Computed values

Within LDA, monoclinic CoPtNi2Si4 [Pm] (-1.2% equibiaxial strain in (001)) is found to have a volume of 12.2 Å³/atom.

trigonal MoSi3C4 [P3m1] was studied in optB88-vdW, where its volume equals 11.1 Å³/atom.